When solid Nb(C9H20N3)(NMe2)4 (C9H20N3 has SMILES CCN=C([N-]C(C)(C)C)N(C)C) (molecular crystal, space group P21/c, 4 formula units per primitive cell, hypothetical packing copied from the Ta analogue) is calculated with rev-vdW-DF2, the mass density is 1.269 g/cc, the length of the crystallographic unique axis is 14.419 Å and the lowest optical phonon frequency ω_opt(Γ) is 19 cm^-1.

When tetragonal (P42/nmc) Hf0.5Zr0.5O2 with Y on 6.25% of the cation sites, Ti on 3.12% of the cation sites and compensating vacancies on 1.56% of the O sites (stress-free, one quasi-random Zr15Hf14Y2TiO63 cell) is calculated with r2SCAN+rVV10, the ρ is 7.949 g/cc and the effective polar phonon frequency is 225 cm^-1.

When P21/c HfO2 with 6.25% of the cations replaced by Mg, charge-balanced by O vacancies at 3.12% site concentration (in-plane lattice fixed to the polar phase's (111) plane at +2% biaxial strain, most stable orientation of this phase, one Hf30Mg2O62 special quasirandom structure) is calculated with r2SCAN+rVV10, the ρ is 9.995 g/cc and the effective polar phonon frequency is 332 cm^-1.

When tetragonal P42/nmc ZrO2 (in-plane lattice fixed to the polar phase's (001) plane at +1% biaxial strain, most stable orientation of this phase) is calculated with r2SCAN+rVV10, the ρ is 5.948 g/cc and the effective polar phonon frequency is 180 cm^-1.

When nickel-doped tetragonal Hf0.5Zr0.5O2 (space group P42/nmc) with Ni on 9.38% of its cation sites and compensating vacancies on 4.69% of its O sites (zero stress, one Zr15Hf14Ni3O61 special quasirandom structure (SQS)) is calculated with r2SCAN+rVV10 (remark: the tetragonal cell is distorted, and is tetragonal only on average), the ρ is 7.967 g/cc and the effective polar phonon frequency is 248 cm^-1.

When solid La(diglyme)(hfac)3 (disordered molecular solid treated as ordered, P21/c symmetry, primitive cell of 4 formula units, packing assumed from the corresponding praseodymium compound) is calculated with rev-vdW-DF2, the mass density is 1.959 g/cc and the length of the crystallographic unique axis is 15.484 Å.

We ran PBEsol on site-exchange disorder in TiSi2 in Fddd, #70 (LRO parameter 0.74, ordered = 1, random = 0) and found that its mass density is 4.06 g/cc and its volume change relative to the perfect crystal with the same number of lattice sites (uncertainty at least 0.5 percentage points) is 2.9 %.

When tetragonal (P42/nmc) ZrO2 with La on 6.25% of the cation sites and Nb on 6.25% of the cation sites (clamped to the polar phase's (001) plane at -2% biaxial strain, in its own lowest orientation, one quasi-random Zr28La2Nb2O64 cell) is calculated with r2SCAN+rVV10, the ρ is 6.180 g/cc and the effective polar phonon frequency is 232 cm^-1.

When wurtzite AlN with Ca on 8.33% of the cation sites and Zr on 8.33% of the cation sites ((0001) film at -3% biaxial strain, one quasi-random Al40Ca4Zr4N48 cell) is calculated with r2SCAN+rVV10, the ρ is 3.641 g/cc, the effective polar phonon frequency perpendicular to the c axis is 639 cm^-1 and the ω_eff,∥ of the polar phonons (∥ c) is 573 cm^-1.

We ran r2SCAN+rVV10 on polar orthorhombic (Pca21) ZrO2 with Ti on 6.25% of the cation sites ((111) film at +2% biaxial strain, one quasi-random Zr30Ti2O64 cell) and found that its ρ is 5.815 g/cc and its effective polar phonon frequency is 276 cm^-1.

When cation–anion co-doped tetragonal ZrO2 (P42/nmc) with La on 3.12% of cation sites and Cl on 1.56% of anion sites (zero stress, one Zr31LaO63Cl special quasirandom structure (SQS)) is calculated with r2SCAN+rVV10 (remark: the tetragonal cell is distorted, and is tetragonal only on average), the ρ is 6.003 g/cc and the effective polar phonon frequency is 200 cm^-1.

When a random distribution of Si on the Co sublattice of Co in P63/mmc, #194 (3.1 per 100 host sites, ferromagnetic initial configuration) is calculated with PBEsol, the mass density is 9.35 g/cc and the volume change relative to the perfect crystal with the same number of lattice sites (uncertainty at least 0.5 percentage points) is -0.1 %.

When antisite disorder in TiSi in Pnma (long-range order parameter 0.75, where 1 is ordered and 0 random) is calculated with PBEsol (remark: the lattice partly rebuilt itself on relaxing; a cell changed shape, which a film might not allow), the mass density is 4.22 g/cc and the volume change relative to the perfect crystal with the same number of lattice sites (uncertainty at least 0.5 percentage points) is 3.0 %.

When wurtzite AlN with 8.33% Ca and 8.33% Ti on the cation sublattice ((0001) film, biaxial strain ε = +2%, one quasi-random cation arrangement in an Al40Ca4Ti4N48 cell) is calculated with r2SCAN+rVV10, the ρ is 3.236 g/cc, the effective polar phonon frequency perpendicular to the c axis is 595 cm^-1 and the ω_eff,∥ of the polar phonons (∥ c) is 525 cm^-1.

We ran rev-vdW-DF2 on solid Hf(C5Me5)(BH4)3 (molecular crystal, space group P-1, Z = 2 in the primitive cell, hypothetical structure based on the Zr analogue) and found that its mass density is 1.682 g/cc.

We ran r2SCAN+rVV10 on monoclinic P21/c ZrO2 with uncompensated V_O on 6.25% of the O sites (fully relaxed Zr32O60 supercell) and found that its ρ is 5.778 g/cc and its effective polar phonon frequency is 359 cm^-1.